gaseous InOF⁻, doublet, anion of: fluorooxoindium | ωB97X-D3(BJ) | Hirshfeld charge q(In): 0.11 e | Hirshfeld charge q(O): -0.62 e | Hirshfeld charge q(F): -0.49 e | spin population (Hirshfeld) of the indium atom: 0.39 | spin population (Hirshfeld) of the oxygen atom: 0.56 | spin population (Hirshfeld) of the fluorine atom: 0.05
gaseous InH(OH2), name: aquahydridoindium | ωB97X-D3(BJ) | Hirshfeld charge q(In): 0.17 e | Hirshfeld charge of the monatomic H ligand on the In center: -0.24 e | Hirshfeld charge on the aqua ligand: 0.08 e
gaseous InMe(iBu)⁺, singlet, cation of: isobutyl(methyl)indium | ωB97X-D3(BJ) | Hirshfeld charge q(In): 0.85 e | Hirshfeld charge of the methyl ligand: 0.00 e | Hirshfeld charge on the isobutyl ligand: 0.15 e
gaseous InH2(OH2)⁺, singlet, cation of: aquadihydridoindium | ωB97X-D3(BJ) | Hirshfeld charge q(In): 0.83 e | Hirshfeld atomic charge of each terminal H bound to the In centre: -0.05 e | Hirshfeld charge on the aqua ligand: 0.28 e